Simulation summary

crystal & symmetry & case & method & remark & formation energy [eV] \\
\hline
Ruddlesden–Popper Li$_{2}$SrNb$_{2}$O$_{7}$ & Cmcm & neutral interstitial hydrogen, 24-atom cell, from the pure elements & DFT-PBE & - & 0.73 \\
Al$_{5}$P$_{4}$As & Cm & neutral phosphorus vacancy (site 1 of 2), 30-atom cell, from the pure elements & DFT-r2SCAN & - & 4.75 \\
Zn$_{4}$HfSiO$_{8}$ & I$\bar{4}$ & neutral hafnium self-interstitial, 28-atom cell, from the pure elements & MACE-MPA-0 (machine-learned potential) & - & 0.67 \\
chalcopyrite ZnSiAs$_{2}$ & - & neutral arsenic-on-zinc antisite defect, 32-atom cell, from the pure elements & PBEsol+D3(BJ) & doubtful: it includes the strain energy of another functional's geometry & 2.34 \\